Relaxed structures from a DFT study of one N2 molecule on free-standing graphene with a divacancy whose 4 rim atoms are replaced by N

They can include metastable forms, forms that only their symmetry keeps from distorting, and reference structures, such as a clean host or a free molecule. Many lattices were held, and may come from another functional. Learned potentials proposed many of the starting structures, and made any amorphous part.

A sheet (66 C and 6 N atoms), relaxed in r2SCAN+rVV10:
72
Lattice="14.7365 0 0 -7.3683 12.7622 0 0 0 14" pbc="T T F"
N 1.841 0.452 5.535
N -0.591 1.856 5.541
C 4.261 0.404 5.643
C 1.842 1.774 5.559
C 4.28 1.815 5.639
C 0.554 2.518 5.561
C 3.054 2.523 5.622
C 12.964 2.501 5.622
C -1.842 3.928 5.645
C 0.596 3.942 5.622
C 3.053 3.937 5.646
C -0.63 4.649 5.639
C 1.822 4.648 5.646
C -4.378 12.514 5.618
C 11.694 0.301 5.743
C 6.729 0.381 5.679
C 9.198 0.368 5.7
C 6.748 1.798 5.676
C 9.223 1.78 5.695
C 11.723 1.751 5.684
C 5.519 2.514 5.662
C 7.988 2.494 5.686
C 10.484 2.466 5.685
C 5.514 3.923 5.671
C 7.978 3.913 5.685
C 10.448 3.901 5.676
C 4.279 4.636 5.668
C 6.747 4.623 5.685
C 9.212 4.614 5.685
C 11.658 4.628 5.669
C 6.737 6.041 5.697
C 9.194 6.035 5.694
C -3.096 6.054 5.679
C -0.644 6.072 5.662
C 1.813 6.06 5.668
C 4.272 6.052 5.684
C 7.96 6.742 5.706
C -1.878 6.779 5.676
C 0.579 6.773 5.671
C 3.043 6.762 5.684
C 5.502 6.755 5.699
C 10.412 6.76 5.691
C -4.342 8.186 5.699
C -1.896 8.2 5.686
C 0.568 8.191 5.685
C 3.036 8.178 5.7
C 5.494 8.166 5.717
C 7.945 8.165 5.725
C -3.132 8.913 5.694
C -0.662 8.901 5.686
C 1.802 8.891 5.698
C 4.263 8.877 5.718
C 6.72 8.872 5.738
C 9.158 8.886 5.721
C -5.648 10.313 5.741
C -3.168 10.348 5.684
C -0.672 10.321 5.685
C 1.796 10.3 5.707
C 4.262 10.291 5.739
C -1.908 11.035 5.675
C 0.568 11.016 5.694
C 3.036 10.999 5.726
C -4.407 11.063 5.682
C -1.883 12.446 5.669
C 0.587 12.433 5.691
C 3.055 12.41 5.722
C 6.762 10.297 5.794
C 5.474 11.04 5.794
N 7.907 10.958 5.817
N 5.475 12.363 5.817
N 0.483 0.617 8.379
N 7.112 12.571 8.465

A sheet (66 C and 6 N atoms), relaxed in r2SCAN+rVV10:
72
Lattice="14.7365 0 0 -7.3683 12.7622 0 0 0 14" pbc="T T F"
N 1.866 0.421 5.561
C 1.867 1.744 5.586
N -0.566 1.826 5.563
C 0.579 2.488 5.586
C 3.079 2.493 5.647
C 12.989 2.47 5.642
C 0.621 3.912 5.646
C -4.353 12.483 5.641
C 9.223 0.337 5.717
C 4.286 0.374 5.665
C 6.754 0.351 5.698
C 9.249 1.749 5.713
C 11.748 1.72 5.701
C 4.305 1.785 5.662
C 6.773 1.768 5.696
C 10.509 2.435 5.703
C 5.544 2.483 5.683
C 8.013 2.463 5.705
C -1.818 3.898 5.665
C 3.078 3.907 5.669
C 5.539 3.893 5.692
C 8.003 3.882 5.704
C 10.473 3.87 5.694
C -0.605 4.619 5.661
C 1.846 4.618 5.669
C 4.304 4.605 5.689
C 6.772 4.593 5.704
C 9.237 4.583 5.703
C 11.683 4.598 5.688
C -3.071 6.023 5.698
C -0.62 6.042 5.683
C 1.838 6.029 5.689
C 4.297 6.022 5.703
C 6.762 6.011 5.715
C 9.219 6.005 5.711
C -1.854 6.748 5.695
C 0.604 6.742 5.691
C 3.068 6.731 5.703
C 5.527 6.724 5.717
C 7.985 6.711 5.723
C 10.437 6.73 5.709
C 3.061 8.148 5.717
C 5.519 8.135 5.734
C 7.97 8.134 5.741
C -4.318 8.155 5.717
C -1.872 8.17 5.704
C 0.593 8.16 5.704
C 4.287 8.846 5.734
C -3.108 8.883 5.712
C -0.638 8.871 5.704
C 1.826 8.86 5.715
C 9.183 8.856 5.737
C -3.144 10.318 5.703
C -0.648 10.29 5.703
C 1.821 10.27 5.723
C -4.383 11.033 5.701
C -1.883 11.004 5.695
C 0.592 10.985 5.712
C 3.061 10.968 5.742
C -1.858 12.416 5.689
C 0.611 12.402 5.709
C 3.08 12.379 5.738
C 11.719 0.27 5.757
C 6.744 8.841 5.754
C -5.624 10.283 5.757
C 4.286 10.26 5.754
C 6.786 10.265 5.806
N 7.931 10.928 5.828
C 5.499 11.009 5.806
N 5.5 12.331 5.827
N 0.614 -0.001 8.432
N 14.379 0.512 8.439

A sheet (66 C and 6 N atoms), relaxed in r2SCAN+rVV10:
72
Lattice="14.7365 0 0 -7.3683 12.7622 0 0 0 14" pbc="T T F"
N -6.385 12.66 6.219
N 1.886 0.394 6.917
C -4.301 12.403 7.315
C 4.278 0.347 7.382
C 1.81 1.756 7.367
C 4.28 1.773 7.386
C 3.041 2.47 7.429
C 5.505 2.476 7.432
C -4.34 10.998 7.442
C 6.749 0.351 7.468
C 9.217 0.358 7.496
C 11.676 0.358 7.536
N -0.676 1.768 7.542
C 6.744 1.769 7.452
C 9.206 1.77 7.488
C 11.667 1.774 7.523
C 0.572 2.422 7.473
C 7.971 2.478 7.473
C 10.436 2.479 7.503
C 12.883 2.488 7.522
C -1.849 3.893 7.518
C 0.59 3.863 7.526
C 3.053 3.887 7.506
C 5.512 3.896 7.478
C 7.971 3.898 7.483
C 10.431 3.896 7.499
C -0.617 4.601 7.54
C 1.822 4.587 7.528
C 4.284 4.602 7.512
C 6.741 4.604 7.493
C 9.199 4.606 7.495
C 11.656 4.6 7.512
C -3.075 6.021 7.521
C 4.29 6.026 7.541
C 6.744 6.023 7.52
C 9.201 6.02 7.508
C -1.848 6.732 7.539
C 5.52 6.739 7.539
C 7.971 6.729 7.524
C 10.433 6.729 7.514
C -4.3 8.145 7.513
C 7.972 8.146 7.546
C -1.849 8.153 7.535
C -3.082 8.861 7.517
C -0.614 8.861 7.535
C 9.203 8.851 7.525
C -3.101 10.29 7.48
C -0.616 10.28 7.508
C 1.855 10.284 7.548
C -1.858 10.988 7.475
C 0.616 10.988 7.514
C -1.854 12.402 7.455
C 0.616 12.409 7.492
C 3.092 12.41 7.524
C -0.615 6.019 7.55
C 1.833 6.017 7.55
C 0.612 6.731 7.557
C 3.067 6.738 7.556
C 0.615 8.154 7.554
C 3.08 8.167 7.57
C 5.53 8.163 7.562
C 1.847 8.866 7.562
C 4.315 8.888 7.584
C 6.757 8.871 7.571
C -5.576 10.256 7.55
C 4.341 10.323 7.603
C 3.091 10.993 7.561
C 5.585 11.051 7.65
N 5.545 12.473 7.633
C 6.825 10.309 7.652
N 8.008 10.935 7.707
N 14.104 0.386 7.781

A sheet (66 C and 6 N atoms), relaxed in r2SCAN+rVV10:
72
Lattice="14.7365 0 0 -7.3683 12.7622 0 0 0 14" pbc="T T F"
N 0.73 0.177 5.571
N -0.233 0.707 5.569
C 6.794 10.28 8.084
N 7.941 10.942 8.056
C 5.507 11.024 8.084
N 5.507 12.347 8.057
C 9.23 0.35 8.212
C 11.726 0.284 8.156
C 6.76 0.363 8.242
C 11.754 1.733 8.237
C 6.779 1.78 8.246
C 9.254 1.762 8.22
C 10.514 2.448 8.234
C 8.019 2.476 8.232
C 8.009 3.895 8.232
C 10.479 3.883 8.247
C 6.778 4.605 8.232
C 9.243 4.596 8.233
C -3.065 6.035 8.242
C 4.304 6.034 8.232
C 6.768 6.024 8.213
C 9.225 6.018 8.22
C 3.075 6.743 8.232
C 5.534 6.737 8.21
C 7.991 6.724 8.201
C 10.443 6.742 8.224
C -1.847 6.76 8.246
C 5.526 8.149 8.183
C 7.977 8.147 8.174
C -4.311 8.168 8.212
C -1.865 8.182 8.233
C 0.6 8.172 8.232
C 3.068 8.16 8.209
C -3.101 8.895 8.22
C -0.63 8.883 8.232
C 1.833 8.872 8.213
C 4.295 8.859 8.183
C 6.751 8.855 8.155
C 9.19 8.869 8.181
C -5.616 10.296 8.156
C -3.136 10.329 8.234
C -0.641 10.302 8.233
C 1.828 10.282 8.2
C 4.294 10.274 8.155
C -4.375 11.045 8.237
C -1.876 11.016 8.247
C 0.6 10.998 8.219
C 3.068 10.981 8.173
C 0.618 12.415 8.224
C 3.086 12.393 8.181
C 4.292 0.385 8.291
C 4.31 1.796 8.297
C 3.084 2.503 8.318
C 5.55 2.495 8.266
C 12.994 2.482 8.322
C -1.812 3.909 8.291
C 0.627 3.922 8.319
C 3.083 3.918 8.286
C 5.545 3.905 8.252
C -0.599 4.63 8.297
C 1.852 4.629 8.286
C 4.31 4.617 8.256
C 11.689 4.61 8.257
C 1.844 6.041 8.256
C -0.613 6.053 8.266
C 0.61 6.754 8.252
C -1.852 12.428 8.256
C -4.347 12.494 8.322
N 1.873 0.43 8.431
N -0.563 1.837 8.43
C 1.872 1.754 8.4
C 0.584 2.498 8.4
